With DFT-r2SCAN, we obtain for Si: the Si(001) surface with 3 Ge added, structure 274d1b a ΔE vs. initial structure of -1.28 eV.